First-principles data

Crystal, Symmetry, System, Functional, Result
trigonal zirconium molybdenum aluminum nitride Zr3MoAl2N2, P3m1, "(11-20)-oriented surface, 4.8 Å thick", DFT-r2SCAN, computed band gap Eg 0.00 eV
Sc2NO, C2/c, "(001) surface, 6.7 Å film", DFT-PBEsol, computed band gap Eg 0.00 eV
orthorhombic Rb2GeClBr3, Immm, "neutral Cl monovacancy, relative to the pure elements, supercell of 35 atoms", DFT-PBEsol, formation enthalpy 3.09 eV
orthorhombic iridium magnesium cadmium silicide Ir8Mg5CdSi2, Amm2, -, DFT-HSE06, heat of formation -0.52 eV/atom